Calculated properties

Zr2Ti3Ni2 [C2/m], (010) face, film 9.7 angstroms in thickness | PET-OMat-S (machine-learned potential) | surface energy σ 1.82 J/m²
TaCoNi2 [I-4m2], (100) face, film 7.2 angstroms in thickness | HSE06 (remark: doubtful: it includes the strain energy of another functional's geometry) | surface energy σ 3.03 J/m²
Fe3Co2Pd [P4/mmm], (110) face, film 3.8 angstroms in thickness | PBEsol | surface energy σ 2.43 J/m²
FeCo4Ni7 [P-1], (001) surface, 12.0 Å film | HSE06 (remark: doubtful: it includes the strain energy of another functional's geometry) | surface energy σ 1.63 J/m²
V5Se4 [I4/m], (101) face, film 9.2 angstroms in thickness | r2SCAN (remark: doubtful: the cells may differ in a second way, such as a distortion that only some of them made, so their differences needn't come from the stated change) | surface energy σ 1.33 J/m²
Ir2In5 [C2/c], (001) face, film 7.6 angstroms in thickness | r²SCAN+SOC (remark: doubtful: it includes the strain energy of another functional's geometry) | surface energy σ 0.91 J/m²
Ru2CuO6 [P42/mnm], (100) face, film 4.5 angstroms in thickness | r2SCAN | surface energy σ 1.24 J/m²
La2Ag2SiSn [P3m1], (11-20) face, film 9.3 angstroms in thickness | HSE06 (remark: doubtful: it includes the strain energy of another functional's geometry) | surface energy σ 1.09 J/m²
TiCuAl2 [R-3m], (11-20) face, film 5.6 angstroms in thickness | EAM (force field) | surface energy σ 1.32 J/m²
Ni3CuAl3 [R3m], (11-20) face, film 6.7 angstroms in thickness | EAM (force field) | surface energy σ 1.42 J/m²
Ti2NbCN2 [I4mm], (100) face, film 6.1 angstroms in thickness | r²SCAN+D3(BJ)-ATM | surface energy σ 3.33 J/m²
La2ZnIrO6 [P21/c], (010) surface, 11.5 Å film | r²SCAN+D3(BJ) | surface energy σ 1.62 J/m²
AuAg [Pmma], (110) face, film 12.2 angstroms in thickness | MACE-MPA-0 (machine-learned potential) | surface energy σ 0.83 J/m²
V5Ru2 [C2/m], (001) face, film 13.1 angstroms in thickness | r²SCAN+SOC (remark: doubtful: it includes the strain energy of another functional's geometry) | surface energy σ 3.19 J/m²
Ir4Zn5 [I4/mmm], (110) face, film 22.5 angstroms in thickness | PBEsol | surface energy σ 2.54 J/m²
Sr2CuGaO3S [P4/nmm], (100) face, film 7.7 angstroms in thickness | r2SCAN | surface energy σ 0.96 J/m²